formula; case; functional; remark; result
amorphous mixed oxide of indium, gallium and zinc in the atomic proportions 1:1:4; "Zn atom (bonded to 4 O; 3.86 Å from the defect) at interstitial H (charge -1; as a hydroxyl; nearest metals Zn at 2.5 Å, Zn at 2.5 Å, Zn at 2.5 Å, Zn at 2.6 Å and Zn at 3.1 Å)"; r2SCAN meta-GGA; "such values missed their lab check; a learned potential made the glass; metals trap two of the electrons, and in HSE06 such forms are almost never as stable as charge +1"; "⁶⁷Zn quadrupole coupling constant (C_Q) 19.5 MHz; quadrupolar asymmetry parameter η_Q 0.35"
a-InGaZnO4 (low density, 4.75 g/cc); Zn atom (bonded to 4 O at 1.90 to 2.16 Å) (the higher in coupling of 2 such), defect-free, melt-quenched sample 1; r2SCAN with semicore states; "such values missed their lab check; a learned potential made the glass"; ⁶⁷Zn quadrupole coupling constant (C_Q) 28.9 MHz
amorphous In-Zn oxide (In:Zn = 1:3); "Zn atom (bonded to 4 O; 2.54 Å from the defect) at interstitial H (charge +1; as a hydroxyl; nearest metals Zn at 2.4 Å, Zn at 2.4 Å, Zn at 2.5 Å, Zn at 2.9 Å and Zn at 2.9 Å)"; HSE06 on r2SCAN geometries; "such values missed their lab check; a learned potential made the glass"; ⁶⁷Zn quadrupole coupling constant (C_Q) 30.1 MHz
amorphous oxide of In and Zn in the atomic ratio 1:1; "Zn atom (bonded to 3 O; to 4 O without the defect; 2.11 Å from the defect) at an O vacancy (charge 0; the missing O was bonded to 2 In and 2 Zn; nearest metals Zn at 1.6 Å, In at 2.0 Å, Zn at 2.1 Å, In at 2.3 Å and Zn at 3.4 Å)"; r2SCAN meta-GGA; "such values missed their lab check; a learned potential made the glass; it may ionize in a larger cell; the sign means little, as η is near 1"; "⁶⁷Zn quadrupole coupling constant (C_Q) 38.7 MHz; quadrupolar asymmetry parameter η_Q 0.99"
amorphous oxide of In and Zn in the atomic ratio 1:5; "Zn atom (bonded to 3 O; to 4 O without the defect; 2.83 Å from the defect) at an O vacancy holding two H (charge +2; as one H on metal and a hydroxyl; the missing O was bonded to 1 In and 3 Zn; nearest metals Zn at 1.9 Å, Zn at 2.2 Å, In at 2.3 Å, Zn at 2.8 Å and Zn at 3.1 Å)"; HSE06 on r2SCAN geometries; "such values missed their lab check; a learned potential made the glass"; ⁶⁷Zn quadrupole coupling constant (C_Q) 46.9 MHz
amorphous mixed oxide of indium, gallium and zinc in the atomic proportions 1:3:2; Zn atom (bonded to 4 O at 1.92 to 2.16 Å), defect-free, melt-quenched sample 5; r2SCAN with semicore states; "such values missed their lab check; a learned potential made the glass"; ⁶⁷Zn quadrupole coupling constant (C_Q) 24.6 MHz
amorphous oxide of Ga and Zn in the atomic ratio 2:1; "Zn atom (bonded to 4 O; to 5 O without the defect; 3.13 Å from the defect) at an O vacancy holding one H (charge -1; as H on metal; the missing O was bonded to 2 Ga and 2 Zn; nearest metals Ga at 1.1 Å, Ga at 1.7 Å, Zn at 2.5 Å, Ga at 3.2 Å and Zn at 3.4 Å)"; LAK on r2SCAN geometries; "such values missed their lab check; a learned potential made the glass; metals trap two of the electrons, and in HSE06 such forms are almost never as stable as charge +1; includes a lasting rearrangement of the glass"; ⁶⁷Zn quadrupole coupling constant (C_Q) -12.3 MHz
amorphous In-Ga-Zn oxide (In:Ga:Zn = 4:2:3); "Zn atom (bonded to 4 O; 3.69 Å from the defect) at an O vacancy holding one H (charge +1; as H on metal; the missing O was bonded to 1 In, 1 Ga and 2 Zn; nearest metals Zn at 1.8 Å, Zn at 2.1 Å, In at 2.5 Å, Ga at 2.9 Å and Zn at 3.4 Å)"; r2SCAN meta-GGA; "such values missed their lab check; a learned potential made the glass"; "⁶⁷Zn quadrupole coupling constant (C_Q) 25.0 MHz; quadrupolar asymmetry parameter η_Q 0.65"
amorphous mixed oxide of indium, gallium and zinc in the atomic proportions 1:1:2; "Zn atom (bonded to 4 O; 3.58 Å from the defect) at an O vacancy holding one H (charge +1; as H on metal; the missing O was bonded to 1 In, 1 Ga and 2 Zn; nearest metals Zn at 1.6 Å, In at 2.0 Å, Ga at 2.5 Å, Zn at 3.1 Å and Zn at 3.3 Å)"; LAK on r2SCAN geometries; "such values missed their lab check; a learned potential made the glass; includes a lasting rearrangement of the glass"; ⁶⁷Zn quadrupole coupling constant (C_Q) 17.4 MHz
amorphous Ga-Zn oxide (Ga:Zn = 1:2); "Zn atom (bonded to 4 O; 3.83 Å from the defect) at an O vacancy (charge 0; the missing O was bonded to 2 Ga and 1 Zn; nearest metals Ga at 1.5 Å, Ga at 1.6 Å, Zn at 2.0 Å, Zn at 2.7 Å and Zn at 3.6 Å)"; LAK on r2SCAN geometries; "such values missed their lab check; a learned potential made the glass"; ⁶⁷Zn quadrupole coupling constant (C_Q) -22.4 MHz
amorphous mixed oxide of indium, gallium and zinc in the atomic proportions 5:1:3; "Zn atom (with a share of the trapped electrons; neighbours O at 1.88, 1.92, 1.98 and 2.06 Å; nearest metal In at 2.99 Å; 2.23 Å from the defect) at an O vacancy (charge 0; the missing O was bonded to 3 In and 1 Zn; nearest metals In at 1.7 Å, In at 1.9 Å, Zn at 2.2 Å, In at 2.7 Å and In at 3.5 Å)"; HSE06 on r2SCAN geometries; "such values missed their lab check; a learned potential made the glass"; "⁶⁷Zn quadrupole coupling constant (C_Q) 30.1 MHz; quadrupolar asymmetry parameter η_Q 0.71"
amorphous mixed oxide of indium, gallium and zinc in the atomic proportions 1:3:6; "Zn atom (bonded to 4 O; 3.78 Å from the defect) at an O vacancy holding two H (charge 0; as two H on metals; the missing O was bonded to 1 Ga and 3 Zn; nearest metals Ga at 1.9 Å, Zn at 2.0 Å, Zn at 2.0 Å, Zn at 2.3 Å and Ga at 3.4 Å)"; r2SCAN meta-GGA; "such values missed their lab check; a learned potential made the glass; the sign means little, as η is near 1"; "⁶⁷Zn quadrupole coupling constant (C_Q) 8.5 MHz; quadrupolar asymmetry parameter η_Q 0.99"
amorphous In-Ga-Zn oxide (In:Ga:Zn = 2:1:1); "Zn atom (bonded to 5 O; 2.45 Å from the defect) at interstitial H (charge -1; as a hydroxyl; nearest metals Ga at 2.3 Å, Zn at 2.5 Å, In at 2.7 Å, In at 2.8 Å and Zn at 2.8 Å)"; HSE06 on r2SCAN geometries; "such values missed their lab check; a learned potential made the glass; it may ionize in a larger cell; metals trap two of the electrons, and in HSE06 such forms are almost never as stable as charge +1; includes a lasting rearrangement of the glass"; ⁶⁷Zn quadrupole coupling constant (C_Q) -10.9 MHz
amorphous mixed oxide of indium, gallium and zinc in the atomic proportions 1:2:1; Zn atom (bonded to 4 O at 1.93 to 2.06 Å), defect-free, melt-quenched sample 1; r2SCAN with semicore states; "such values missed their lab check; a learned potential made the glass"; ⁶⁷Zn quadrupole coupling constant (C_Q) -20.6 MHz
amorphous oxide of Ga and Zn in the atomic ratio 1:5; "Zn atom (bonded to 4 O; 3.48 Å from the defect) at interstitial H (charge +1; as a hydroxyl; nearest metals Zn at 2.4 Å, Zn at 2.4 Å, Zn at 2.6 Å, Zn at 2.8 Å and Zn at 2.8 Å)"; r2SCAN meta-GGA; "such values missed their lab check; a learned potential made the glass; includes a lasting rearrangement of the glass"; "⁶⁷Zn quadrupole coupling constant (C_Q) 23.6 MHz; quadrupolar asymmetry parameter η_Q 0.22"
amorphous mixed oxide of indium, gallium and zinc in the atomic proportions 4:1:1; "Zn atom (bonded to 4 O; 3.26 Å from the defect) at an O vacancy (charge 0; the missing O was bonded to 3 In and 1 Zn; nearest metals In at 1.7 Å, In at 2.1 Å, Zn at 2.3 Å, In at 2.4 Å and Zn at 3.3 Å)"; HSE06 on r2SCAN geometries; "such values missed their lab check; a learned potential made the glass; it may ionize in a larger cell; the sign means little, as η is near 1"; ⁶⁷Zn quadrupole coupling constant (C_Q) -16.0 MHz